{"compound": "amorphous Ga-Zn oxide (Ga:Zn = 1:2)", "system": "Zn atom (bonded to 4 O at 1.86 to 2.05 Å), defect-free, quenched sample 5", "method": "r²SCAN", "remark": "such values missed their lab check; a learned potential made the glass; the sign means little, as η is near 1", "quadrupole coupling C_Q of ⁶⁷Zn [MHz]": 21.0, "field-gradient asymmetry η": 0.91}
{"compound": "MgZnO2 (Pmc21) with Ga replacing 6.25% of the Zn atoms, i.e. 1.3×10²¹ Ga atoms per cm³", "system": "ordered alloy, periodic array of neutral dopants, at the undoped r2SCAN lattice, no spin-orbit coupling", "method": "LAK on r2SCAN geometries", "remark": "the same calculation in HSE06 missed its lab check", "calculated change in the band gap (undoped host with as many electrons in jellium) [eV]": -0.011, "rise of the absorption edge (undoped host with as many electrons in jellium) [eV]": 1.085, "optical effective mass (undoped host with as many electrons in jellium) [m_e]": 0.504, "unscreened plasma energy (undoped host with as many electrons in jellium) [eV]": 1.90}
{"compound": "Q³ α-cristobalite SiO2(101) surface (4.9 SiOH nm⁻²)", "system": "band of the Mo-N stretch of NH bonded to Mo and N (one mode per cell) at the reacting site after the step O-MoCl4* + N2H4 → O-MoCl3(NHNH2)* + HCl (earlier: MoCl5 binds at O-H and loses Cl as HCl), 1.6 nm² cell", "method": "rev-vdW-DF2", "remark": "not checked against measurements; the product may have lower forms", "infrared intensity (per cell, field normal to the surface) [km/mol]": 0.0}
{"compound": "second transition state (TS2) for breaking the Si-N bond of the Si3N4 model cluster Si(NHSiH3)(NH2)2-NHSiH3 with H2F3⁻(aq)", "system": "3 further explicit waters, etchant at 1 mol/L, associative path; at this point: 2 H transfers", "method": "ωB97M-V/SMD//B3LYP-D4", "Si-N Wiberg bond order (bond to the leaving group)": 0.78, "intrinsic atomic orbital charge on the central Si [e]": 1.77, "intrinsic atomic orbital charge on the leaving N [e]": -1.18}
{"compound": "gaseous RuH4", "system": "name: ruthenium tetrahydride", "method": "binary-encounter-Bethe (BEB) theory on G0W0 levels//ωB97X-D3(BJ)", "remark": "not checked against measurements", "total electron-impact ionization cross section at 70 eV [Å²]": 9.02, "total electron-impact ionization cross section at 100 eV [Å²]": 8.67, "total electron-impact ionization cross section at 200 eV [Å²]": 6.84, "total electron-impact ionization cross section at 500 eV [Å²]": 4.03, "total electron-impact ionization cross section at 1000 eV [Å²]": 2.44}
{"compound": "substitutional Cl on the O site in amorphous Ga-Zn-O (Ga:Zn = 1:1)", "system": "mean over sites", "method": "r²SCAN", "remark": "a learned potential made the glass; not checked against measurements", "reaction energy of filling the O vacancy (negative if favourable) (from ½Cl2, charge 0 when empty and +1 when filled, Fermi level at the conduction band minimum) [eV]": -2.04, "reaction energy of filling the O vacancy (negative if favourable) (from ½Cl2, charge +2 when empty and +1 when filled, Fermi level at the conduction band minimum) [eV]": -2.78}
{"compound": "cubic cuprous oxide", "space_group": "Pn-3m, No. 224", "system": "complex of an oxygen-site vacancy and oxygen-site nitrogen, charge -1, Cs but nearly C3v symmetry", "method": "r²SCAN", "remark": "the structure may be metastable in r2SCAN", "mean distance from N to 4 Cu neighbours (for the defect's N) [Å]": 1.805, "net spin moment [μB]": 0}
{"compound": "adsorbate-free zinc-blende ZnS(110) surface", "system": "etch step CHF3(g) → CHF2 (on 1 S) + F (on 1 Zn) (CHF3 breaking its C-F bond), 1.22 nm² cell", "method": "rev-vdW-DF2//r2SCAN+rVV10", "remark": "not checked against measurements", "adsorption energy before reaction (negative if bound) [eV]": -0.24, "reaction energy (from the separated reactants to the product) [eV]": 0.34}
{"compound": "ceria (CeO2)", "space_group": "Fm-3m, No. 225", "system": "cerium-site rhodium", "method": "r2SCAN with HSE06 band edges", "zero phonon line (electron capture at charge +1) [eV]": 1.96}
{"compound": "bilayer of BiTeBr (Te-Bi-Br from the bottom) on BiTeBr (Br-Bi-Te from the bottom) in AcB CaB stacking", "system": "sites lettered from the bottom, anions in capitals", "method": "LDA", "remark": "not checked against measurements", "interlayer spacing between the facing atomic planes [Å]": 2.942, "electrostatic potential step (vacuum above minus below) [mV]": -56.2, "interlayer shear mode of rigid layers [cm-1]": 16.0, "interlayer breathing mode of rigid layers [cm-1]": 26.9, "mean electrostatic potential at the upper layer's atoms minus the lower's [mV]": -55.7}
{"compound": "HF-assisted hydrolysis of the Si–Cl bond in SiCl2(OH)-Cl in aqueous solution", "system": "3 further explicit waters, etchant at 1 mol/L, an alternative to the lowest path found, associative path", "method": "ωB97M-V/SMD//B3LYP-D4", "remark": "this method missed its lab check", "Gibbs energy barrier at 25 °C (largest rise from the reactants or any minimum reached first) [kJ/mol]": 50.7}
{"compound": "vacuum-separated ZrO2 (100) slab containing 6 cation planes and constructed from the nonpolar orthorhombic structure (space group Pbcn)", "system": "indexed on a 5.0 × 5.6 × 5.2 Å cell, with 1 × (O replaced by 2 F) on each face per 29 Å² cell", "method": "one-shot HSE06 on r2SCAN+rVV10 orbitals and geometries", "remark": "not checked against measurements; the Pbcn crystal isn't quite a minimum; the k-mesh can miss a band edge", "electron affinity (from the bulk band edge, mean of both faces) [eV]": 3.44}